compound & space group & case & theory & remark & result \\
\hline
Ti5Mn4Co & P4/mmm & - & SevenNet-l3i5 (machine-learned potential) & - & shear modulus (Hill average) 56.98 GPa; Young's modulus (Hill average) 157.6 GPa; elastic constant C11 320.3 GPa; elastic constant C12 175.1 GPa; elastic constant C13 174.2 GPa; elastic constant C33 325.7 GPa \\
α′-Ag$_3$In & - & substitutional Lu impurity at the Ag site, 1 in every 24 substituted & hybrid DFT (HSE06) & doubtful & density of states within about 0.4 eV of the Fermi level 0.289 states/eV per atom \\
SrCuIn$_3$ & I4mm & substitutional La impurity at the Sr site, 1 in every 5 substituted & DFT-PBEsol & - & substitution energy -0.38 eV \\
Ca$_2$PtAu & P2$_1$/m & - & PET-MAD-S 1.6 (machine-learned potential) & - & volume 24.0 Å³ per atom \\
Ca$_2$AgGa$_3$Al$_4$ & P-4m2 & neutral Al self-interstitial, 30-atom supercell & hybrid DFT (HSE06) & - & density of states within about 0.4 eV of the Fermi level 0.206 states/eV per atom \\
Sr$_2$Cu$_4$GeAs$_3$ & P-4m2 & neutral As self-interstitial, 30-atom supercell & DFT (r2SCAN) & - & density of states within about 0.4 eV of the Fermi level 0.332 states/eV per atom \\
Ca$_3$Ga$_2$P$_4$ & C2/c & - & DFT (r2SCAN) & - & mean electron effective mass 0.42 electron masses \\
ordered NbW$_{0.5}$Mo$_{0.5}$ & F-43m & (110) face, film 6.8 angstroms in thickness & DFT-PBEsol & - & surface energy 2.98 J/m² \\
Zr2Nb2Pd & I4/mmm & - & DFT (r2SCAN) & - & volume 19.0 Å³ per atom \\
Zr$_2$Ti$_3$Si$_4$ & P2$_1$/c & substitutional In impurity at the Si site (next to 1 Si, 5 Ti and 3 Zr), 1 in every 16 substituted & OFR2 & - & density of states within about 0.4 eV of the Fermi level 0.650 states/eV per atom \\
Fe$_2$ZrO$_5$ & Cmcm & neutral vacancy on the O sublattice (next to 3 Fe and 1 Zr), 48-atom simulation cell, with respect to the elemental phases & hybrid DFT (HSE06) & doubtful: it includes the strain energy of another functional's geometry & formation energy 3.81 eV \\
RhCoAl2 & Fm-3m & neutral Rh-on-Co antisite, 32-atom cell & DFT (r2SCAN) & - & mean outward shift of the defect site's first shell of neighbours 0.033 Å; largest shift of a host atom 0.033 Å \\
Sc$_2$Pd$_5$Al & Pbam & substitutional Pt impurity at the Pd site (next to 2 Al, 7 Pd and 4 Sc), 1 in every 20 substituted & DFT (LDA) & doubtful: it includes the strain energy of another functional's geometry & substitution energy -0.50 eV \\
ordered Si$_{0.5}$Sn$_{0.5}$ & I-4m2 & - & rVV10 & - & density of states within about 0.4 eV of the Fermi level 0.104 states/eV per atom \\
CuBC$_4$N$_4$ & P-43m & substitutional Bi impurity at the Cu site, 1 in every 4 substituted & DFT (r2SCAN) & - & calculated widest gap near the Fermi level 1.343 eV; calculated gap between filled and empty levels 1.336 eV \\
PbO$_2$ & Pnma & (100) face, film 16.3 angstroms in thickness & DFT-PBEsol & - & surface energy 0.55 J/m² \\